Q: What does LAK on r2SCAN geometries give for an O atom (bonded to 2 Ga and 1 Zn; 3.89 Å from the defect) at an O vacancy (charge 0; the missing O was bonded to 3 Ga; nearest metals Ga at 1.4 Å, Ga at 1.7 Å, Ga at 2.1 Å, Ga at 3.5 Å and Ga at 3.5 Å) in amorphous In-Ga-Zn oxide (In:Ga:Zn = 1:3:2) (remark: such values missed their lab check; a learned potential made the glass; the sign means little, as η is near 1)?
A: The ¹⁷O quadrupolar coupling constant C_Q is -4.61 MHz.

Q: What does ωB97M-V//r2SCAN+rVV10 give for the reaction SiMe2Cl2 → SiMe2Cl* + Cl* (SiMe2Cl2 = dichlorodimethylsilane) on amorphous Al2O3 with 7.2 OH per nm² (1.11 nm² cell) (remark: not checked against measurements; a product has no bond to the surface, and might desorb; one patch of a glass that a learned potential made; the slab has a lower form)?
A: The reaction energy before product desorption, relative to the separated reactants, with the surface annealed is -1.40 eV.

Task: estimate the r2SCAN+rVV10 result for a Pca2_1 HfO2 (011) slab in vacuum (8 cation layers) ([001] polar axis, 1 N per 37 Å² cell replacing O on the positive side, each paired with one H⁺ added to the negative side) (remark: not checked against measurements; rough, as the bare film leaves this phase).
Answer: ΔE_rxn per surface charge pair for bare slab + NH3 → modified slab + H2O 1.952 eV

Q: What does DD-PBE0 on HSE06 geometries give for Va_Si–Ti_Si in 4H-SiC (4H polytype, charge -2, spin 1, on the hexagonal site of Si and the quasi-cubic site of Si, about Cs symmetry, nucleus: Ti with 4 C at 1.85 to 2.10 Å, part of the defect, 4.4 Å from the atom with the most spin) (remark: transition-metal guests' couplings missed their lab check)?
A: The isotropic hyperfine parameter a for ⁴⁷Ti is 0.14 MHz and the A_dip(⁴⁷Ti) (A∥ = A_iso + 2A_dip) is 0.08 MHz.

Q: What does RPBE on r2SCAN+rVV10 geometries give for the Rh(111)/wz-AlN(0001)/Rh(111) heterostructure under short-circuit conditions (8 cation layers thick, fcc Rh strained to match the film, abrupt interfaces, single domain) (remark: not checked against measurements)?
A: The out-of-plane E-field in the film (negative if depolarizing) is -0.3 MV/cm.

Q: What does RPBE//rev-vdW-DF2 give for Ta(CH3O)5 on Al-terminated Al3Ta(110) with 7.5 preadsorbed CH3 per nm² (A = 1.86 nm²) (remark: the same calculation in rev-vdW-DF2 missed its lab check on clean surfaces; an adsorbed state may be short-lived; it binds differently on the clean surface)?
A: The ΔE_ads relative to the clean surface (positive = weaker adsorption) is 1.86 eV.

Task: estimate the optB88-vdW//rev-vdW-DF2 result for the dissociation step *CH2NH → *CH2 + *NH on the (110) facet of Mo (remark: the same calculation in rev-vdW-DF2 missed its lab check).
Answer: activation energy from the adsorbed reactant 0.71 eV and energy of the activated complex relative to the reactant in the gas phase -1.85 eV

Task: estimate the HISS result for a Se vacancy with added 2 H near the interface of amorphous HfO2 on monolayer WSe2 (at a depth of 1.6 Å in single-layer WSe2 from interface 1) (remark: one site in one model; one charge is only metastable; the same calculation in HSE06 missed its lab check).
Answer: thermodynamic charge transition level ε(-1/-2) relative to the valence band maximum of monolayer WSe2 1.88 eV and thermodynamic charge transition level ε(-3/-4) relative to the valence band maximum of monolayer WSe2 2.41 eV

Q: What does r2SCAN+rVV10 on rescaled r2SCAN geometries give for F_i in cubic TaC (space group Fm-3m, no. 225) (lowest-energy site, F kicks out C and occupies its site, F coordinated by 6 Ta and 4 C, host C displaced off-lattice, F referenced to HF with H2 as by-product) (remark: not checked against measurements)?
A: The E_sol (no ZPE) is 5.38 eV and the heat of solution with the ZPE correction calculated in r2SCAN is 5.32 eV.

Task: estimate the PBE0-D3(BJ)/SMD//B3LYP-D4 result for the cleavage of the SiHF-Si backbond by HF2⁻ in water on an edge of the H-capped Si10 cage model of Si(100) (3 additional explicit water molecules, 1 M etchant, associative mechanism) (remark: this method missed its lab check).
Answer: G(reactant complex) − G(separated reactants) at 25 °C 30.6 kJ/mol, ΔG_IM relative to the sum of the isolated reactants (adduct intermediate, T = 25 °C) 21.0 kJ/mol, Gibbs energy of the second transition state relative to the separated reactants (Si-F forms, Si-Si breaks and 2 H transfers, 25 °C) 77.7 kJ/mol and Gibbs free energy of the product complex relative to the separated reactants at 25 °C -56.8 kJ/mol

Q: What does RPBE//rev-vdW-DF2 give for dissociation of adsorbed SiH2N(CH3)2 into adsorbed SiHN(CH3)2 and an adsorbed H atom on Si-terminated PtSi(011) (axes b < a < c) (remark: not checked against measurements)?
A: The reaction energy E_rxn, non-interacting separate adsorbates is -0.42 eV.

Q: What does PBEsol ΔSCF on r2SCAN+rVV10 geometries give for a Mg atom (bonded to 5 C, and to 2 Ni and Al of the surface) of intact adsorbed MgCp2 on bare NiAl(110) (coverage 1.08 per nm²) (remark: not checked against measurements; partly dissociated, with a bond stretched by over 18%)?
A: The core-level Mg 2p3/2 binding-energy shift (relative to Mg bonded to 10 C in gaseous MgCp2, after adding the adsorbate-free surface's work function) is -1.43 eV.